When tetragonal P42/nmc Hf0.5Zr0.5O2 co-doped with V on 12.5% of cation sites and N on 6.25% of anion sites (fully relaxed Hf14Zr14V4O60N4 supercell, one special quasi-random structure) is calculated with HSE06 (remark: not checked against measurements; the tetragonal cell is distorted, and is tetragonal only on average), the average ion-clamped dielectric constant ε∞ is 4.83.

We ran PBEsol on the tetragonal (P42/nmc) phase of HfO2 doped with Al on 12.5% of cation sites, with 3.12% of the O sites vacant for charge compensation (Hf28Al4O62 SQS supercell, one configuration, matched to the polar phase's (001) plane at +2% biaxial strain, own lowest-energy orientation) (remark: not checked against measurements; the tetragonal cell is distorted, and is tetragonal only on average) and found that its average ion-clamped dielectric constant ε∞ is 4.80.

We ran LDA on the tetragonal (P42/nmc) phase of HfO2 doped with Gd on 12.5% of cation sites, with 3.12% of the O sites vacant for charge compensation (Hf28Gd4O62 SQS supercell, one configuration, matched to the polar phase's (001) plane at -2% biaxial strain, own lowest-energy orientation) (remark: not checked against measurements; the tetragonal cell is distorted, and is tetragonal only on average) and found that its average ion-clamped dielectric constant ε∞ is 5.10.

When calcium-doped Hf0.25Zr0.75O2, monoclinic P21/c polymorph, 3.12% cation-site substitution, 1.56% of O sites vacant as compensation (fully relaxed Zr24Hf7CaO63 supercell, one special quasi-random structure) is calculated with LDA (remark: not checked against measurements), the average ion-clamped dielectric constant ε∞ is 5.15.

We ran PBEsol on La,Gd-codoped polar orthorhombic (Pca2_1) ZrO2 with La on 3.12% and Gd on 3.12% of the cation sites and compensating vacancies on 1.56% of the O sites (fully relaxed Zr30LaGdO63 supercell, one special quasi-random structure) (remark: not checked against measurements) and found that its average ion-clamped dielectric constant ε∞ is 5.46.

When tetragonal HfO2 (P42/nmc) whose cation sites are 6.25% La and 6.25% Gd and whose O sites are 3.12% vacant for charge compensation (fully relaxed Hf28La2Gd2O62 supercell, one special quasi-random structure) is calculated with LDA (remark: not checked against measurements; the tetragonal cell is distorted, and is tetragonal only on average), the average ion-clamped dielectric constant ε∞ is 5.10.

We ran r2SCAN+rVV10 on scandium-doped ZrO2, monoclinic P21/c polymorph, 12.5% cation-site substitution, 3.12% of O sites vacant as compensation (fully relaxed Zr28Sc4O62 supercell, one special quasi-random structure) (remark: not checked against measurements) and found that its average ion-clamped dielectric constant ε∞ is 4.76.

We ran r²SCAN on polar orthorhombic (Pca21) ZrO2 with K on 6.25% of the cation sites and compensating vacancies on 4.69% of the O sites (stress-free, one quasi-random Zr30K2O61 cell) (remark: not checked against measurements; a more distorted form of the stress-free polar phase is lower) and found that its average ion-clamped dielectric constant ε∞ is 4.85.

When HfO2 in the monoclinic P21/c phase with cation-site fractions of 12.5% Al and 6.25% Si and a compensating O-site vacancy fraction of 3.12% (fully relaxed Hf26Al4Si2O62 supercell, one special quasi-random structure) is calculated with LDA (remark: not checked against measurements), the average ion-clamped dielectric constant ε∞ is 4.64.

When cobalt-doped ZrO2, monoclinic P21/c polymorph, 9.38% cation-site substitution, 4.69% of O sites vacant as compensation (fully relaxed Zr29Co3O61 supercell, one special quasi-random structure) is calculated with HSE06 (remark: not checked against measurements), the average ion-clamped dielectric constant ε∞ is 4.41.

When calcium and tungsten co-doped ZrO2, monoclinic P21/c polymorph, 6.25% and 6.25% of cation sites respectively (fully relaxed Zr28Ca2W2O64 supercell, one special quasi-random structure) is calculated with r2SCAN+rVV10 (remark: not checked against measurements), the average ion-clamped dielectric constant ε∞ is 4.96.

When the tetragonal (P42/nmc) phase of HfO2 doped with Lu on 18.8% of cation sites, with 4.69% of the O sites vacant for charge compensation (fully relaxed Hf26Lu6O61 supercell, one special quasi-random structure) is calculated with PBEsol (remark: not checked against measurements; the tetragonal cell is distorted, and is tetragonal only on average; nearer to cubic than to tetragonal), the average ion-clamped dielectric constant ε∞ is 4.99.